DFT results

BH2 adsorbed on (CH3)3CN-precovered Mo(110) with 1.7 (CH3)3CN per nm², 1.75 nm² of surface per periodic cell by rev-vdW-DF2 -> adsorbate net charge from Bader charge analysis -0.73 e, adsorption-induced work function change -0.02 eV, maximum harmonic vibrational wavenumber of the adsorbate 2255 cm-1
cyclo-CCH(O)CH2CH2CCHCH2CH2 adsorbed on Rh(211) by rev-vdW-DF2 -> adsorbate net charge from Bader charge analysis -0.80 e, ΔΦ upon adsorption (1 adsorbate per 1.07 nm²) -0.82 eV, maximum harmonic vibrational wavenumber of the adsorbate 2965 cm-1
CCHC(C)O adsorbed on Ru(10-15) by rev-vdW-DF2 -> adsorbate net charge from Bader charge analysis -1.47 e, ΔΦ upon adsorption (1 adsorbate per 1.35 nm²) 0.08 eV, maximum harmonic vibrational wavenumber of the adsorbate 3044 cm-1
Si(CH3)2(OC(CH3)(CHC(CH3)(O))) adsorbed on Ir(111) by rev-vdW-DF2 -> adsorbate net charge from Bader charge analysis 0.27 e, ΔΦ upon adsorption (1 adsorbate per 1.61 nm²) -0.89 eV, maximum harmonic vibrational wavenumber of the adsorbate 3062 cm-1
MeCHO adsorbed on amorphous SiO2 with 2.1 OSiMe3 and 2.1 OH per nm², non-dissociative adsorption, θ = 0.69 nm⁻² by r2SCAN+rVV10 (remark: distant slab atoms move, so it may depend on the cell's size; one small patch, and a learned potential made the glass; the surface is metastable, as it has a lower form; at best metastable, as a reacted form is lower in r2SCAN+rVV10) -> Q_Bader(adsorbate), net 0.03 e, adsorption-induced vacuum level shift -0.46 eV
CHCHC(CHC)CHC on Co(0001) by rev-vdW-DF2 -> adsorbate net charge from Bader charge analysis -1.55 e, ΔΦ upon adsorption (1 adsorbate per 0.85 nm²) -0.68 eV, maximum harmonic vibrational wavenumber of the adsorbate 3038 cm-1